DFT results

- ordered Cd0.125Hg0.125Zn0.75Se (space group P-42m), Cd_i^0 defect, 32-atom supercell, referenced to the pure elements: r²SCAN+rVV10+SOC (remark: doubtful: it includes the strain energy of another functional's geometry) defect formation enthalpy ΔHf 2.1 eV
- Ca3NiMnO6 (calcium nickel manganese oxide) (space group R-3c): PBEsol+U (remark: not the ground state) magnetic moment 0.5 μB per atom
- Pt5GaAs (platinum gallium arsenide) (space group P4/mmm), H_i^0 defect, calculated in a cell of 28 atoms: DFT (PBEsol) N(E) within ~0.4 eV of EF 0.305 states/eV per atom
- SrRuGe3 (strontium ruthenium germanide) (space group I4mm), (1 0 0) surface, slab thickness = 13.3 Å: N12 computed bandgap 0.0 eV